Simulation summary

Within r2SCAN-L, Co₂GaGe in Fm-3m is found to have a magnetic moment of 0.32 μB per atom.